[r²SCAN+rVV10] CaIn2As2 (R-3m), absolute temperature 600 K: upper cut-off frequency enclosing 50% of the integrated spectral thermal conductivity κ(ω) for 100 nm grains = 53 cm^-1, upper cut-off frequency enclosing 90% of the integrated spectral thermal conductivity κ(ω) for 100 nm grains = 142 cm^-1
[r²SCAN+rVV10] GeSiAsP (P3m1), absolute temperature 600 K: upper cut-off frequency enclosing 50% of the integrated spectral thermal conductivity κ(ω) for 100 nm grains = 86 cm^-1, upper cut-off frequency enclosing 90% of the integrated spectral thermal conductivity κ(ω) for 100 nm grains = 182 cm^-1
[r²SCAN] KLi3B4O8 (R-3), absolute temperature 600 K: upper cut-off frequency enclosing 50% of the integrated spectral thermal conductivity κ(ω) for 100 nm grains = 58 cm^-1, upper cut-off frequency enclosing 90% of the integrated spectral thermal conductivity κ(ω) for 100 nm grains = 183 cm^-1
[r²SCAN] magnesium gallium oxide (P4122), absolute temperature 600 K: upper cut-off frequency enclosing 50% of the integrated spectral thermal conductivity κ(ω) for 100 nm grains = 94 cm^-1, upper cut-off frequency enclosing 90% of the integrated spectral thermal conductivity κ(ω) for 100 nm grains = 204 cm^-1
[r²SCAN+rVV10] CsTmZnSe3 (Cmcm), absolute temperature 300 K: upper cut-off frequency enclosing 50% of the integrated spectral thermal conductivity κ(ω) for 100 nm grains = 46 cm^-1, upper cut-off frequency enclosing 90% of the integrated spectral thermal conductivity κ(ω) for 100 nm grains = 135 cm^-1
[r²SCAN] matlockite-type praseodymium oxide chloride, absolute temperature 600 K: upper cut-off frequency enclosing 50% of the integrated spectral thermal conductivity κ(ω) for 100 nm grains = 96 cm^-1, upper cut-off frequency enclosing 90% of the integrated spectral thermal conductivity κ(ω) for 100 nm grains = 413 cm^-1
[r²SCAN+U] NiFeTa4O12 (Cmmm), absolute temperature 600 K: upper cut-off frequency enclosing 50% of the integrated spectral thermal conductivity κ(ω) for 100 nm grains = 91 cm^-1, upper cut-off frequency enclosing 90% of the integrated spectral thermal conductivity κ(ω) for 100 nm grains = 323 cm^-1
[r²SCAN] scheelite-type yttrium orthoarsenate (I41/a), absolute temperature 300 K: upper cut-off frequency enclosing 50% of the integrated spectral thermal conductivity κ(ω) for 100 nm grains = 118 cm^-1, upper cut-off frequency enclosing 90% of the integrated spectral thermal conductivity κ(ω) for 100 nm grains = 258 cm^-1
[r²SCAN+rVV10] CdSnSbP (Cc), absolute temperature 600 K: upper cut-off frequency enclosing 50% of the integrated spectral thermal conductivity κ(ω) for 100 nm grains = 39 cm^-1, upper cut-off frequency enclosing 90% of the integrated spectral thermal conductivity κ(ω) for 100 nm grains = 97 cm^-1
[r²SCAN] rubidium dysprosium double sulfate (Pnna), absolute temperature 600 K: upper cut-off frequency enclosing 50% of the integrated spectral thermal conductivity κ(ω) for 100 nm grains = 49 cm^-1, upper cut-off frequency enclosing 90% of the integrated spectral thermal conductivity κ(ω) for 100 nm grains = 165 cm^-1
[r²SCAN] YGaO3 (C2/c), at 300 K: upper cut-off frequency enclosing 50% of the integrated spectral thermal conductivity κ(ω) for 100 nm grains = 81 cm^-1, upper cut-off frequency enclosing 90% of the integrated spectral thermal conductivity κ(ω) for 100 nm grains = 228 cm^-1
[r²SCAN] ScCrN2 (R-3m), absolute temperature 300 K: upper cut-off frequency enclosing 50% of the integrated spectral thermal conductivity κ(ω) for 100 nm grains = 194 cm^-1, upper cut-off frequency enclosing 90% of the integrated spectral thermal conductivity κ(ω) for 100 nm grains = 377 cm^-1
[r²SCAN] Na6CoSe4 (P63mc), absolute temperature 300 K: upper cut-off frequency enclosing 50% of the integrated spectral thermal conductivity κ(ω) for 100 nm grains = 37 cm^-1, upper cut-off frequency enclosing 90% of the integrated spectral thermal conductivity κ(ω) for 100 nm grains = 100 cm^-1
[r²SCAN+rVV10] SrCuInTe3 (P21/m), at 300 K: upper cut-off frequency enclosing 50% of the integrated spectral thermal conductivity κ(ω) for 100 nm grains = 38 cm^-1, upper cut-off frequency enclosing 90% of the integrated spectral thermal conductivity κ(ω) for 100 nm grains = 94 cm^-1
[r²SCAN] Cu3CrS4 (P-43m), absolute temperature 600 K: upper cut-off frequency enclosing 50% of the integrated spectral thermal conductivity κ(ω) for 100 nm grains = 50 cm^-1, upper cut-off frequency enclosing 90% of the integrated spectral thermal conductivity κ(ω) for 100 nm grains = 80 cm^-1
[r²SCAN+U] Y2CoPdO6 (P21/c), at 300 K: upper cut-off frequency enclosing 50% of the integrated spectral thermal conductivity κ(ω) for 100 nm grains = 82 cm^-1, upper cut-off frequency enclosing 90% of the integrated spectral thermal conductivity κ(ω) for 100 nm grains = 245 cm^-1
[r²SCAN] perovskite LuGaO3 (Pnma), absolute temperature 300 K: upper cut-off frequency enclosing 50% of the integrated spectral thermal conductivity κ(ω) for 100 nm grains = 79 cm^-1, upper cut-off frequency enclosing 90% of the integrated spectral thermal conductivity κ(ω) for 100 nm grains = 311 cm^-1
[r²SCAN+rVV10] CuGaI3Br (P1), at 300 K: upper cut-off frequency enclosing 50% of the integrated spectral thermal conductivity κ(ω) for 100 nm grains = 27 cm^-1, upper cut-off frequency enclosing 90% of the integrated spectral thermal conductivity κ(ω) for 100 nm grains = 57 cm^-1
[r²SCAN] LuMoO4Cl (P-1), absolute temperature 600 K: upper cut-off frequency enclosing 50% of the integrated spectral thermal conductivity κ(ω) for 100 nm grains = 52 cm^-1, upper cut-off frequency enclosing 90% of the integrated spectral thermal conductivity κ(ω) for 100 nm grains = 327 cm^-1
[r²SCAN+rVV10] boron nitride (P-6m2), absolute temperature 300 K: upper cut-off frequency enclosing 50% of the integrated spectral thermal conductivity κ(ω) for 100 nm grains = 375 cm^-1, upper cut-off frequency enclosing 90% of the integrated spectral thermal conductivity κ(ω) for 100 nm grains = 756 cm^-1
[r²SCAN+rVV10] Ba2ZnSnS5 (Cmc21), absolute temperature 300 K: upper cut-off frequency enclosing 50% of the integrated spectral thermal conductivity κ(ω) for 100 nm grains = 43 cm^-1, upper cut-off frequency enclosing 90% of the integrated spectral thermal conductivity κ(ω) for 100 nm grains = 108 cm^-1
[r²SCAN] InGeSbO6 (P42nm), absolute temperature 600 K: upper cut-off frequency enclosing 50% of the integrated spectral thermal conductivity κ(ω) for 100 nm grains = 111 cm^-1, upper cut-off frequency enclosing 90% of the integrated spectral thermal conductivity κ(ω) for 100 nm grains = 254 cm^-1
[r²SCAN] BiRuSe (P21/c), absolute temperature 600 K: upper cut-off frequency enclosing 50% of the integrated spectral thermal conductivity κ(ω) for 100 nm grains = 60 cm^-1, upper cut-off frequency enclosing 90% of the integrated spectral thermal conductivity κ(ω) for 100 nm grains = 140 cm^-1
[r²SCAN+rVV10] AlSiSe3 (P-31m), absolute temperature 600 K: upper cut-off frequency enclosing 50% of the integrated spectral thermal conductivity κ(ω) for 100 nm grains = 63 cm^-1, upper cut-off frequency enclosing 90% of the integrated spectral thermal conductivity κ(ω) for 100 nm grains = 117 cm^-1